Simulation summary

PBE0 gives Sb substituting for S in Cu2InBS4 (I-4) (1 in 20) (remark: doubtful) a calculated widest gap near the Fermi level of 1.447 eV.
DFT (r2SCAN) predicts that the (010) surface of AgBi2S3F (P21/m, No. 11) (5.9 Å thick) has an electron affinity of 4.14 eV.
DFT-PBEsol gives Li6TaNbO8 (Pm, No. 6) a bulk modulus of 54 GPa.
MACE-MPA-0 (machine-learned potential) gives Ba2Rh2Zn (R-3m, No. 166) a formation energy of -0.29 eV/atom.
MS0 gives an Au-for-Co substitution (next to 6 Al and 6 Co) in TiCo2Al2 (R3m, No. 160) (site fraction 1/14) (remark: doubtful: it includes the strain energy of another functional's geometry) a substitution energy of -0.62 eV.
vdW-DF2 predicts that the (10-10) surface of Sc8Te (P-62m, No. 189) (7.2 Å thick) (remark: doubtful: it includes the strain energy of another functional's geometry) has a surface energy of 1.25 J/m2.
AM05 predicts that a Te-for-As substitution in Ba2Ag2AsSb (P-6m2, No. 187) (site fraction 1/4) (remark: doubtful: it includes the strain energy of another functional's geometry) has a substitution energy of -0.23 eV.
DFT (LDA) gives a Te-for-Ge substitution in pyrite-type GeN2 (site fraction 1/8) (remark: doubtful: it includes the strain energy of another functional's geometry) a substitution energy of 5.26 eV.
SevenNet-l3i5+D3(BJ) (machine-learned potential) predicts that the (10-10) surface of CsMo3Te3 (P63/m, No. 176) (8.7 Å thick) has a surface energy of 0.25 J/m2.
DFT (r2SCAN) gives a Ni-for-Rh substitution in Nb2RhCo2 (P4/mbm, No. 127) (site fraction 1/6) a lattice constant a of 6.809 Å, a lattice constant c of 2.978 Å, a mean distance from the doped site to its 14 nearest neighbours of 2.847 Å and a change in volume per atom of -0.400 %.
DSH gives a neutral Mn-site vacancy in manganese(II) tungstate (Cmcm, No. 63) (36 atoms per supercell) (remark: not the ground state) a net spin moment of the cell of 23 μB and a largest spin moment on one atom of 4.409 μB.
DFT (r2SCAN) predicts that the (110) surface of TiMnFeAl (F-43m, No. 216) (4.1 Å thick) (remark: doubtful) has a density of states within about 0.2 eV of the Fermi level of 0.596 states/eV per atom, a spin polarisation near the Fermi level of -52.66 % and a largest spin moment on one atom of 3.081 μB.
DFT (LDA) predicts that the (11-20) surface of KZnP (P-6m2, No. 187) (6.0 Å thick) has a surface energy of 0.83 J/m2.
hybrid DFT (HSE06) gives the (100) surface of Co2Pt (C2/m) (3.9 Å film) a density of states within about 0.2 eV of the Fermi level of 0.253 states/eV per atom, a spin polarisation near the Fermi level of -6.35 % and a largest spin moment on one atom of 2.380 μB.
DFT (LDA) predicts that a slab model of the (11-20) surface of TiV2C2 (thickness ≈ 7 Å, indices referred to the ordered cell, Mo substituted for the outermost Ti) has a calculated band gap of 0.00 eV.
DFT-PBEsol predicts that CaMgAu4In2 (R-3m, No. 166) has a formation energy of -0.50 eV/atom.